Simulation summary

According to DFT-PBEsol, GaAlP2 [#156] has an elastic constant C33 of 180.4 GPa, an elastic constant C44 of 38.47 GPa, a Poisson's ratio (Hill average) of 0.265, a Vickers hardness (empirical estimate) of 7.209 GPa, a longitudinal speed of sound in a polycrystal of 6.781 km/s and a transverse speed of sound in a polycrystal of 3.836 km/s.

At the SOGGA11 level, SnGeHfO6 [#149] shows an elastic constant C33 of 239.3 GPa, an elastic constant C44 of 102.6 GPa, a Poisson's ratio (Hill average) of 0.273, a longitudinal speed of sound in a polycrystal of 6.420 km/s, a transverse speed of sound in a polycrystal of 3.590 km/s and an elastic Debye temperature of 528.5 K.

According to DFT (r2SCAN), Nb3Al2 [#127] has an elastic constant C33 of 261.0 GPa, an elastic constant C44 of 124.9 GPa, a Poisson's ratio (Hill average) of 0.240, a longitudinal speed of sound in a polycrystal of 6.864 km/s, a transverse speed of sound in a polycrystal of 4.014 km/s and an elastic Debye temperature of 514.3 K.

At the DFT-PBEsol level, Hf2V2W3 [#166] shows an elastic constant C33 of 296.9 GPa, an elastic constant C44 of 57.34 GPa, a Poisson's ratio (Hill average) of 0.373, a longitudinal speed of sound in a polycrystal of 4.387 km/s, a transverse speed of sound in a polycrystal of 1.974 km/s and an elastic Debye temperature of 262.5 K.

At the hybrid DFT (HSE06) level, Y4Ir3Pd [#123] shows an elastic constant C33 of 205.9 GPa, an elastic constant C44 of 54.28 GPa, a Poisson's ratio (Hill average) of 0.332, a longitudinal speed of sound in a polycrystal of 4.234 km/s, a transverse speed of sound in a polycrystal of 2.126 km/s and an elastic Debye temperature of 261.0 K.

At the DFT-PBEsol level, KInW2O8 [#164] shows an elastic constant C33 of 31.96 GPa, an elastic constant C44 of 11.11 GPa, a Poisson's ratio (Hill average) of 0.283, a longitudinal speed of sound in a polycrystal of 3.254 km/s, a transverse speed of sound in a polycrystal of 1.791 km/s and an elastic Debye temperature of 227.2 K.

At the DFT-PBEsol level, RbCdYF6 [#149] shows an elastic constant C33 of 20.58 GPa, an elastic constant C44 of 10.43 GPa, a Poisson's ratio (Hill average) of 0.322, a longitudinal speed of sound in a polycrystal of 3.209 km/s, a transverse speed of sound in a polycrystal of 1.646 km/s and an elastic Debye temperature of 202.5 K.

According to DFT-PBEsol, CoNiCuAl3 [#156] has an elastic constant C33 of 317.8 GPa, an elastic constant C44 of 65.49 GPa, a Drude plasma energy (mean over directions) of 4.971 eV, a Drude plasma energy (in the basal plane) of 5.121 eV, a Drude plasma energy (along c) of 4.656 eV and a resistivity times mean free path, ρλ (mean over directions) of 11.56 10⁻¹⁶ Ω m².

According to DFT-PBEsol, Ta2ZrN3 [#194] has an elastic constant C33 of 716.3 GPa, an elastic constant C44 of 232.3 GPa, a Poisson's ratio (Hill average) of 0.211, a longitudinal speed of sound in a polycrystal of 6.992 km/s, a transverse speed of sound in a polycrystal of 4.230 km/s and an elastic Debye temperature of 624.3 K.

According to DFT-PBEsol, SrPtGe2Si [#107] has an elastic constant C33 of 150.7 GPa, an elastic constant C44 of 50.45 GPa, a Drude plasma energy (mean over directions) of 4.993 eV, a Drude plasma energy (in the basal plane) of 5.261 eV, a Drude plasma energy (along c) of 4.409 eV and a resistivity times mean free path, ρλ (mean over directions) of 16.00 10⁻¹⁶ Ω m².

At the DFT-PBEsol level, HfV2Al4 [#139] shows an elastic constant C33 of 269.9 GPa, an elastic constant C44 of 100.5 GPa, a Poisson's ratio (Hill average) of 0.222, a longitudinal speed of sound in a polycrystal of 6.651 km/s, a transverse speed of sound in a polycrystal of 3.977 km/s and an elastic Debye temperature of 526.9 K.

According to DFT (r2SCAN), CsNa2YCl6 [#146] has an elastic constant C33 of 27.28 GPa, an elastic constant C44 of 6.87 GPa, a Poisson's ratio (Hill average) of 0.316, a longitudinal speed of sound in a polycrystal of 3.131 km/s, a transverse speed of sound in a polycrystal of 1.625 km/s and an elastic Debye temperature of 175.1 K.

According to DFT-PBEsol, SrAu3Zn2 [#191] has an elastic constant C33 of 149.4 GPa, an elastic constant C44 of 37.17 GPa, a Drude plasma energy (mean over directions) of 6.790 eV, a Drude plasma energy (in the basal plane) of 5.611 eV, a Drude plasma energy (along c) of 8.681 eV and a resistivity times mean free path, ρλ (mean over directions) of 10.89 10⁻¹⁶ Ω m².

At the DFT-PBEsol level, Zn4HgO5 [#87] shows an elastic constant C33 of 236.3 GPa, an elastic constant C44 of 62.63 GPa, a Poisson's ratio (Hill average) of 0.365, a longitudinal speed of sound in a polycrystal of 5.235 km/s, a transverse speed of sound in a polycrystal of 2.413 km/s and an elastic Debye temperature of 367.8 K.

According to DFT-PBEsol, Mg2Hg2S3Se [R3m] has an elastic constant C33 of 82.91 GPa, an elastic constant C44 of 13.28 GPa, a Poisson's ratio (Hill average) of 0.370, a longitudinal speed of sound in a polycrystal of 3.813 km/s, a transverse speed of sound in a polycrystal of 1.732 km/s and an elastic Debye temperature of 199.5 K.

According to DFT (r2SCAN), CaTe2 [#140] has an elastic constant C33 of 62.01 GPa, an elastic constant C44 of 20.93 GPa and a Poisson's ratio (Hill average) of 0.259.

At the DFT-PBEsol level, Sc2HfTaO [#123] shows an elastic constant C33 of 217.9 GPa, an elastic constant C44 of 96.35 GPa, a Poisson's ratio (Hill average) of 0.264, a longitudinal speed of sound in a polycrystal of 5.074 km/s, a transverse speed of sound in a polycrystal of 2.872 km/s and an elastic Debye temperature of 371.9 K.

At the DFT-PBEsol level, Ta4Rh3 [#191] shows an elastic constant C33 of 507.4 GPa, an elastic constant C44 of 86.28 GPa, a Poisson's ratio (Hill average) of 0.280, a longitudinal speed of sound in a polycrystal of 5.308 km/s, a transverse speed of sound in a polycrystal of 2.934 km/s and an elastic Debye temperature of 387.0 K.

According to DFT-PBEsol, Hf4GaP [#97] has an elastic constant C33 of 275.2 GPa, an elastic constant C44 of 115.9 GPa, a Drude plasma energy (mean over directions) of 3.404 eV, a Drude plasma energy (in the basal plane) of 2.808 eV, a Drude plasma energy (along c) of 4.359 eV and a resistivity times mean free path, ρλ (mean over directions) of 18.87 10⁻¹⁶ Ω m².

According to DFT-PBEsol, HfIr5Al4 [#123] has an elastic constant C33 of 400.1 GPa, an elastic constant C44 of 121.5 GPa, a Poisson's ratio (Hill average) of 0.282, a longitudinal speed of sound in a polycrystal of 5.262 km/s, a transverse speed of sound in a polycrystal of 2.898 km/s and an elastic Debye temperature of 398.4 K.

At the DFT-PBEsol level, AlYZn4 [#191] shows an elastic constant C33 of 131.5 GPa, an elastic constant C44 of 29.70 GPa, a Drude plasma energy (mean over directions) of 5.149 eV, a Drude plasma energy (in the basal plane) of 5.028 eV, a Drude plasma energy (along c) of 5.384 eV and a resistivity times mean free path, ρλ (mean over directions) of 14.59 10⁻¹⁶ Ω m².

At the DFT-PBEsol level, Cd2SnSiBi4 [I-42m] shows an elastic constant C33 of 49.02 GPa, an elastic constant C44 of 12.19 GPa, a Poisson's ratio (Hill average) of 0.389, a longitudinal speed of sound in a polycrystal of 2.701 km/s, a transverse speed of sound in a polycrystal of 1.152 km/s and an elastic Debye temperature of 118.2 K.

According to DFT-PBEsol, NbMoCu [#129] has an elastic constant C33 of 308.6 GPa, an elastic constant C44 of 60.42 GPa, a Poisson's ratio (Hill average) of 0.369, a longitudinal speed of sound in a polycrystal of 5.590 km/s, a transverse speed of sound in a polycrystal of 2.544 km/s and an elastic Debye temperature of 347.1 K.

According to DFT-PBEsol, Ti2Nb3Fe [R-3m] has an elastic constant C33 of 235.7 GPa, an elastic constant C44 of 63.96 GPa, a highest zone-centre vibration of the computed cell of 343.3 cm⁻¹, a Poisson's ratio (Hill average) of 0.350, a longitudinal speed of sound in a polycrystal of 5.802 km/s and a transverse speed of sound in a polycrystal of 2.786 km/s.